At the DFT (PBEsol) level, Cl substituting for W at the coincidence interface of tetragonal WSi2(110) with Ti-terminated TiN(111) (one solute atom per 0.71 nm², matched at 4:9 surface cells, rotated by 0.2°, TiN strained by 1.2% and 0.4%) (remark: the same calculation in r2SCAN missed its lab check; an idealized interface, with no sites tried inside the TiN; the conductor would break within itself first) shows a Rice-Wang change in the work of separation per solute atom (negative if embrittling) (solute on the TiN fracture surface) of -4.99 eV.
At the CCSD(T)//PBE0-D3(BJ) level, the gas-phase reaction La(tBu)3 → La(tBu)2 + tBu (remark: not checked against measurements; the program warned about an electronic state) shows a bond dissociation enthalpy at 298 K of 230.8 kJ/mol.
At the ωB97M-V/SMD//B3LYP-D4 level, the oxidative reaction between the HO2⁻ ion and the Si–H bond of Si(GeH3)2(OH)–H (model cluster for SiGe) in aqueous medium (3 extra explicit H2O, [etchant] = 1 M, multistep oxidation pathway) (remark: this method missed its lab check; probably too high, as this functional overestimates saddles with a long O-O bond) shows a Gibbs energy of the second transition state relative to the separated reactants (H-O forms, Si-H breaks, O-O breaks and H transfer, 25 °C) of 55.6 kJ/mol.
At the rev-vdW-DF2 level, TiI2 adsorbed on N/Ti-terminated TiN(100) shows a shortest bond from adsorbate Ti to surface N of 1.89 Å, a shortest bond from adsorbate Ti to surface Ti of 2.97 Å, a shortest bond from adsorbate I to surface Ti of 3.03 Å and a Ti-I bond length within the adsorbate of 2.65 Å.
At the B2GP-PLYP-D3(BJ)//ωB97X-D3(BJ) level, gaseous Ir(Me-amd)2 (name: bis(N,N'-dimethylacetamidinato)iridium) (remark: not checked against measurements; a ground state's spin is unsure) shows an adiabatic ionization energy of 5.64 eV.
According to ωB97M-V//ωB97X-D3(BJ), gaseous W(CH3O)(OH)Cl2 has a ground-state spin multiplicity of 3.
According to r2SCAN meta-GGA, the 12 O atoms (those within 4 Å of the defect) at an O vacancy (charge +2; the missing O was bonded to 2 In and 2 Zn; nearest metals Zn at 2.1 Å, In at 2.4 Å, In at 2.5 Å, Zn at 2.5 Å and In at 3.2 Å) in a-In–Ga–Zn–O with cation ratio In:Ga:Zn = 3:1:2 (remark: not checked against measurements; a learned potential made the glass; without the cell's charged background, about 0.2 eV higher per unit of positive charge) has a mean initial-state O 1s binding-energy shift (relative to the same atoms without the defect) of 0.24 eV.
At the HSE06 on r2SCAN geometries level, a Zn atom (bonded to 4 O and 2 H; to 4 O without the defect; 1.89 Å from the defect) at an O vacancy holding two H (charge 0; as two H on metals; the missing O was bonded to 2 In, 1 Ga and 1 Zn; nearest metals Zn at 1.9 Å, Ga at 2.1 Å, In at 2.5 Å, In at 3.1 Å and In at 3.6 Å) in a-In–Ga–Zn–O with cation ratio In:Ga:Zn = 3:2:1 (remark: such values missed their lab check; a learned potential made the glass) shows a quadrupole coupling C_Q of ⁶⁷Zn of 17.6 MHz.